Computed values

Calculations on the Y₂ScRh₃(100) surface in Cmmm (9.4 Å thick layer) with HISS (remark: doubtful) yield an electronic density of states near the Fermi level (within about 0.2 eV) of 0.479 states/eV per atom.
With r2SCAN+rVV10, we obtain for the (100) surface of SrZn2Sn2 in P21/m (9.4 Å film) (remark: doubtful) an electronic density of states near the Fermi level (within about 0.2 eV) of 0.245 states/eV per atom.
Calculations on the Sc₅RuAl₄(110) surface in P4/mmm (4.7 Å thick layer) with LDA yield an electronic density of states near the Fermi level (within about 0.2 eV) of 0.883 states/eV per atom.
Calculations on Hf₃Ir₃GaGe₂ in P-62m with r2SCAN+D3(BJ)-ATM yield an electronic density of states near the Fermi level (within about 0.2 eV) of 0.344 states/eV per atom.
With r²SCAN, we obtain for Mg2AuAg in Fm-3m an electronic density of states near the Fermi level (within about 0.2 eV) of 0.257 states/eV per atom and a mean carrier speed at the Fermi energy of 13.33 10⁵ m/s.
With GGA-PBEsol, we obtain for the Sc₃Sb₂S(10-10) surface in P-3m1 (13.6 Å thick layer) an electronic density of states near the Fermi level (within about 0.2 eV) of 0.454 states/eV per atom.
With HSE, we obtain for CoNi₂Sn₄ in C2/m an electronic density of states near the Fermi level (within about 0.2 eV) of 0.365 states/eV per atom.
With LDA, we obtain for the NiSnSb(110) surface in Pmn2₁ (8.7 Å thick layer) an electronic density of states near the Fermi level (within about 0.2 eV) of 0.471 states/eV per atom.
Calculations on the (110) surface of Au2GeBi2 in P-1 (7.7 Å film) with LDA yield an electronic density of states near the Fermi level (within about 0.2 eV) of 0.400 states/eV per atom.
With r2SCAN+D3(BJ)-ATM, we obtain for the LaIrSbO(100) surface in P4/nmm (8.4 Å thick layer) an electronic density of states near the Fermi level (within about 0.2 eV) of 0.223 states/eV per atom.
With HSE, we obtain for the (10-11) surface of La2PtAl6Si4 in R-3m (7.2 Å film) an electronic density of states near the Fermi level (within about 0.2 eV) of 0.235 states/eV per atom.
With GGA-PBEsol, we obtain for LuPtSn in P-62m an electronic density of states near the Fermi level (within about 0.2 eV) of 0.331 states/eV per atom.